We ran HSE06-D3(BJ)//r2SCAN+rVV10 on the reaction O-AlEt2* + H2O + H2O → O-AlEt(OH)* + C2H6 + H2O (co-reactant's ligand exchange; following O-H* + AlEt3 → O-AlEt2* + C2H6; the grafted Al is bonded to one O and one OH of the surface) on α-cristobalite SiO2(101) with 4.9 single silanols per nm² (1.63 nm² cell) (remark: not checked against measurements) and found that its co-adsorption energy of the two molecules in the initial state, with negative values meaning binding is -1.52 eV, its reaction energy from separated reactants to separated products is -1.84 eV, its pre-desorption reaction energy, from separated reactants to adsorbed products is -3.07 eV and its energy required to desorb both gaseous products is 1.22 eV.
We ran transition-state theory on rev-vdW-DF2//r2SCAN+rVV10 on the reaction Si-H* + SiH2I2 → Si-SiH2I* + HI (ligand exchange on a hydrogen-ended surface) on Si(100)-(2×1)-H with singly H-terminated dimer atoms (periodic surface cell, 1.18 nm²) (remark: not checked against measurements) and found that its log10 of the reaction rate per free site in s⁻¹ from the gas at 1 Torr and 100 °C is -14.0, its log10 of the reaction rate per free site in s⁻¹ from the gas at 1 Torr and 200 °C is -10.8, its log10 of the reaction rate per free site in s⁻¹ from the gas at 1 Torr and 300 °C is -8.8, its log10 of the reaction rate per free site in s⁻¹ from the gas at 1 Torr and 400 °C is -7.3, its lg(k/s⁻¹), adsorbed state → TS, at 100 °C is -6.1 and its lg(k/s⁻¹), adsorbed state → TS, at 200 °C is -2.0.
We ran LAK on r2SCAN geometries on a Zn atom (bonded to 4 O; 2.42 Å from the defect) at interstitial H (charge -1; as H on metal; nearest metals Zn at 1.7 Å, Zn at 1.7 Å, Zn at 2.4 Å, Zn at 2.5 Å and Zn at 3.0 Å) in amorphous InGaZnO4 cooled from the melt at 270 K/ps (remark: such values missed their lab check; a learned potential made the glass; usually not the lowest form at this charge) and found that its ⁶⁷Zn quadrupole coupling C_Q (eQV_zz/h) is 30.9 MHz.
When the band of the bend of CH bonded to C and Si (the higher in wavenumber of 2 such; one mode per cell) at the reacting site after the step C2H2(g) → C2H2* (at the two atoms of one dimer (bare Si and bare Si)) on otherwise H-covered 3C-SiC(001)-2×1 (supercell cross-section 1.5 nm²) is calculated with r2SCAN+rVV10 (remark: the product may have lower forms), the vibrational frequency in the harmonic approximation is 1264 cm⁻¹ and the harmonic frequency with H replaced by D is 1045 cm⁻¹.